Within PBEsol + Landauer transport, O at the Σ13 (510) symmetric tilt boundary with a [001] tilt axis in bcc molybdenum (interstitial segregant, 3.95 atoms/nm² of boundary) (remark: the same calculation in r2SCAN missed its lab check on pure metals' clean boundaries; the solute changed the boundary's structure; may not be converged) is found to have a ΔγGB (specific resistance change from the clean GB) of 0.408 fΩ m², an AR of 0.968 fΩ m², a R̄ of 55.2 % and a Landauer conductance divided by cross-sectional area of 0.5699 ×10¹⁵ S/m².